Simulation summary

## LaGaAsBi (space group C2221), at 1 GPa
r2SCAN results
lattice constant a: 4.286 Å
lattice constant b: 22.80 Å
lattice constant c: 4.310 Å
density: 7.769 g/cm³
mean distance to the nearest neighbour: 2.864 Å
shortest distance from La to its first shell of neighbours: 3.207 Å

## Ba3Mg6Pt3Ag2Au (space group Fmm2), +1.5% biaxial strain in the (010) plane
r²SCAN+SOC results
remark: doubtful: the average over energy may be far from the value at the Fermi level itself, and can even change the other way
density of states within about 0.4 eV of the Fermi level: 0.420 states/eV per atom

## Hf5RhRu4 (space group P4/mmm), -2% biaxial strain in the (001) plane
mBEEF results
calculated band gap: 0.00 eV

## Sr2In2Bi (space group Cmmm)
LAK results
remark: doubtful: it includes the strain energy of another functional's geometry
formation energy: -0.56 eV/atom